single Mo adatom on one layer of pseudomorphic Pd on Cu(100)
functional: transition-state theory on r2SCAN+rVV10
remark: not checked against measurements; the adatom is metastable, as it's lower once it enters or rearranges the surface; the adatom is partly embedded, or the surface buckles under it; probably depends on the cell's size; functionals disagree on its spin; the added element's arrangement is assumed; the prefactor is assumed, and may be tenfold off
Γex per path for adatom exchange with a surface atom at 25 °C: 15000 s⁻¹
Γex per path for adatom exchange with a surface atom at 100 °C: 720000 s⁻¹
Γex per path for adatom exchange with a surface atom at 250 °C: 6.2e+07 s⁻¹
Γex per path for adatom exchange with a surface atom at 400 °C: 7.3e+08 s⁻¹